First-principles data

The (001) surface of InGaAl2O6 (space group C2/c) (7.8 Å film) was studied in hybrid DFT (HSE06), where its surface energy equals 1.42 J/m2.